DFT results

According to r2SCAN, ZrSn2O6 (P-31m) has a wavenumber ν̃ of the most intense IR line of 463 cm-1, an IR intensity of the most intense mode of 3362 km/mol, a combined IR intensity of all vibrational modes of 9431 km/mol and a maximum polar LO phonon wavenumber of 712 cm-1.
At the r2SCAN+rVV10 and HSE06 level, Cr₂MgTe₄ (Fd-3m) shows a wavenumber ν̃ of the most intense IR line of 253 cm-1, an IR intensity of the most intense mode of 810 km/mol, a combined IR intensity of all vibrational modes of 1002 km/mol and a maximum polar LO phonon wavenumber of 268 cm-1.
According to r2SCAN+rVV10 and r2SCAN, Ba₆Te₂Se₃S (C2/m) has a wavenumber ν̃ of the most intense IR line of 120 cm-1, an IR intensity of the most intense mode of 383 km/mol, a combined IR intensity of all vibrational modes of 2480 km/mol and a maximum polar LO phonon wavenumber of 193 cm-1.
At the r2SCAN+rVV10 and r2SCAN level, TiMgAg₂Se₄ (I-4) shows a wavenumber ν̃ of the most intense IR line of 326 cm-1, an IR intensity of the most intense mode of 822 km/mol, a combined IR intensity of all vibrational modes of 2101 km/mol and a maximum polar LO phonon wavenumber of 349 cm-1.
At the r2SCAN level, CdLi₂SiS₄ (Pmn2₁) shows a wavenumber ν̃ of the most intense IR line of 495 cm-1, an IR intensity of the most intense mode of 670 km/mol, a combined IR intensity of all vibrational modes of 3114 km/mol and a maximum polar LO phonon wavenumber of 565 cm-1.
According to r2SCAN, pseudobrookite-type TiGa₂O₅ has a wavenumber ν̃ of the most intense IR line of 521 cm-1, an IR intensity of the most intense mode of 2508 km/mol, a combined IR intensity of all vibrational modes of 8722 km/mol and a maximum polar LO phonon wavenumber of 867 cm-1.
At the PBEsol+U level, Mn2FeReO6 (P21/c) shows a wavenumber ν̃ of the most intense IR line of 523 cm-1, an IR intensity of the most intense mode of 1403 km/mol, a combined IR intensity of all vibrational modes of 11472 km/mol and a maximum polar LO phonon wavenumber of 666 cm-1.
At the r2SCAN and HSE06 level, Cu₂AsPO₇ (Cm) shows a wavenumber ν̃ of the most intense IR line of 1137 cm-1, an IR intensity of the most intense mode of 1260 km/mol, a combined IR intensity of all vibrational modes of 7989 km/mol and a maximum polar LO phonon wavenumber of 1212 cm-1.
At the r2SCAN+U and HSE06 level, AgFeP2O7 (P21/c) shows a wavenumber ν̃ of the most intense IR line of 1087 cm-1, an IR intensity of the most intense mode of 2061 km/mol, a combined IR intensity of all vibrational modes of 10027 km/mol and a maximum polar LO phonon wavenumber of 1245 cm-1.
According to r2SCAN, RuLi₄H₆ (R-3c) has a wavenumber ν̃ of the most intense IR line of 1462 cm-1, an IR intensity of the most intense mode of 3055 km/mol, a combined IR intensity of all vibrational modes of 10615 km/mol and a maximum polar LO phonon wavenumber of 1617 cm-1.
According to r2SCAN, grossite (calcium dialuminate) has a wavenumber ν̃ of the most intense IR line of 703 cm-1, an IR intensity of the most intense mode of 1012 km/mol, a combined IR intensity of all vibrational modes of 8039 km/mol and a maximum polar LO phonon wavenumber of 1021 cm-1.
At the PBEsol+U level, AlCoCe₃S₇ (P6₃) shows a wavenumber ν̃ of the most intense IR line of 263 cm-1, an IR intensity of the most intense mode of 947 km/mol, a combined IR intensity of all vibrational modes of 5977 km/mol and a maximum polar LO phonon wavenumber of 482 cm-1.